Calculated properties

Q: What does r2SCAN on HSE06 geometries give for a complex of Ti at the Si position and a Si-on-C antisite defect in 4H-silicon carbide (4H polytype, charge -1, spin 1/2, on the quasi-cubic site of C and the quasi-cubic site of Si, about Cs symmetry, nucleus: C with 4 Si at 1.92 to 1.97 Å and 1 Ti at 2.36 Å, 2.36 Å from the atom with the most spin) (remark: a mean over unlike nuclei or directions; in a test radical the isotropic part was over 25% off the all-electron value)?
A: The ¹³C isotropic hyperfine parameter a_iso is -4.06 MHz and the axial component b of the carbon-13 hyperfine tensor (A∥ = a + 2b) is 2.62 MHz.

Q: What does r2SCAN on HSE06 geometries give for Al on C's site next to Be on C's site in C (Fd-3m) (charge +1, spin 1, about C3v symmetry, nucleus: C with 4 C at 1.50 to 1.55 Å, 1.5 Å from the atom with the most spin, mean of 3 alike) (remark: in a test radical the isotropic part was over 25% off the all-electron value)?
A: The ¹³C isotropic hyperfine parameter a_iso is -5.37 MHz and the axial component b of the carbon-13 hyperfine tensor (A∥ = a + 2b) is 0.81 MHz.